DFT results

Ba₄MgTe₅ (R3̄m, #166) / LDA / hole effective mass (harmonic mean over directions) 0.358 m₀
TiTeHBr (R3m, #160) / rVV10 / hole effective mass (harmonic mean over directions) 1.132 m₀
Cs₃Li₃Bi₂ (R3̄m, #166) / r²SCAN+D3(BJ)-ATM / hole effective mass (harmonic mean over directions) 1.235 m₀
BaCu₂SiTe₃Se (Cm, #8) / PBEsol / hole effective mass (harmonic mean over directions) 0.459 m₀